DFT results

## Si3B22C4 [P1]
DFT (r2SCAN) results
calculated band gap: 2.31 eV

## ZrSr3Se5 [C2/c]
DFT (r2SCAN) results
volume: 30.7 Å³/atom

## BaCO3 [P-62m]
DFT (r2SCAN) results
shear modulus: 32 GPa
Young's modulus: 83 GPa

## Co2TiH6 [Immm]
DFT (r2SCAN) results
largest atomic moment: 1.36 μB
magnetisation: 0.00 T
size of the spin polarisation at Fermi level: 0.00 %
lead of parallel spins over the best other order: -69 meV per magnetic atom

## Be2SiO4 [I-42d]
diffusion Monte Carlo on cohesion (with LDA's fixed nodes) results
cohesive energy by diffusion Monte Carlo: 6.20 eV per atom

## MgZrB2O6 [R-3]
DFT (r2SCAN) results
net moment: 0.00 μB/atom

## Sc2S3 [P21/m]
r2SCAN+rVV10 results
net moment: 0.00 μB/atom

## TiAu2Cu2O4 [P21]
r2SCAN+U results
energy of formation: -1.38 eV/atom

## Sn3InSb [R-3m], (11-26) surface plane
r2SCAN+rVV10 results
surface energy: 0.74 J/m2

## Rb4Ge3Si [P-43n]
hybrid DFT (HSE06) results
calculated least direct gap: 1.63 eV

## IrAu2Pt2O5 [Pm]
PET-OMat, harmonic, on a structure that the potential relaxed and DFT didn't results
lowest optical phonon at Γ (negative if imaginary) by a learned potential: 5 cm⁻¹
highest phonon at Γ without the LO shift by a learned potential: 725 cm⁻¹
lowest phonon among the waves that double the cell (negative if imaginary) by a learned potential: -19 cm⁻¹
most imaginary phonon (negative, or 0 if there is none) by a learned potential: -19 cm⁻¹
top of the phonon spectrum by a learned potential: 730 cm⁻¹

## La2Er2Mg2InAl [Fmm2]
DFT (r2SCAN) results
energy of formation: -0.29 eV/atom